Calculations on Ag3RhF7 (space group Cm, monoclinic) with r²SCAN yield an average Bader charge of Ag of 0.91 e, an average Bader charge of Rh of 1.78 e and an average Bader charge of F of -0.65 e. Calculations on Ti6NiIn2 (space group P-62m, hexagonal) with r²SCAN yield an average Bader charge of Ti of 0.91 e, an average Bader charge of Ni of -2.30 e and an average Bader charge of In of -1.56 e. With r²SCAN, we obtain for Ir3S4 (space group C2/m, monoclinic) an average Bader charge of Ir of 0.44 e and an average Bader charge of S of -0.33 e. Calculations on usovite-type Ba2CaCuV2F14 with r2SCAN+U yield an average Bader charge of Ba of 1.77 e, an average Bader charge of Ca of 1.70 e, an average Bader charge of Cu of 1.39 e, an average Bader charge of V of 2.11 e and an average Bader charge of F of -0.78 e. With r2SCAN+U+rVV10, we obtain for TlIn2CrBr6 (space group P21/c, monoclinic) an average Bader charge of Tl of 0.68 e, an average Bader charge of In of 0.75 e, an average Bader charge of Cr of 1.48 e and an average Bader charge of Br of -0.61 e. Calculations on Ca4Mg (space group C2/m, monoclinic) with r²SCAN yield an average Bader charge of Ca of 0.84 e and an average Bader charge of Mg of -3.37 e. Calculations on La3BiTe3 (space group R-3, rhombohedral) with r2SCAN+rVV10 yield an average Bader charge of La of 1.64 e, an average Bader charge of Bi of -1.35 e and an average Bader charge of Te of -1.19 e. Calculations on Hf6CrRu5 (space group Immm) with r²SCAN yield an average Bader charge of Hf of 1.49 e, an average Bader charge of Cr of -0.37 e and an average Bader charge of Ru of -1.71 e. With r²SCAN, we obtain for RbLiS (space group P4/nmm, tetragonal) an average Bader charge of Rb of 0.76 e, an average Bader charge of Li of 0.88 e and an average Bader charge of S of -1.65 e. Calculations on NiCu (space group Cm, monoclinic) with r²SCAN yield an average Bader charge of Ni of -0.03 e and an average Bader charge of Cu of 0.03 e. Calculations on K4HgNp3O12 (space group Im-3m, cubic) with r2SCAN+U yield an average Bader charge of K of 0.87 e, an average Bader charge of Hg of 1.19 e, an average Bader charge of Np of 2.82 e and an average Bader charge of O of -1.09 e. Calculations on Nb3Fe8In (space group P3m1, trigonal) with r²SCAN yield an average Bader charge of Nb of 0.88 e, an average Bader charge of Fe of -0.34 e and an average Bader charge of In of 0.09 e.